First-principles data

compound	system	theory	remark	isotropic ¹⁷O hyperfine coupling a [MHz]	axial ¹⁷O hyperfine coupling b (A∥ = a + 2b) [MHz]	net spin on the atom (in its Voronoi cell) [electrons]
baddeleyite-type hafnium oxide	Sc_Hf–Sc_Hf center, charge -1, spin 1/2, about C1 symmetry, nucleus: O with 3 Hf at 2.04 to 2.18 Å, 2.71 Å from the atom with the most spin	DD-PBE0 on HSE06 geometries	this charge is never the stable one	-10.4	-8.85	0.050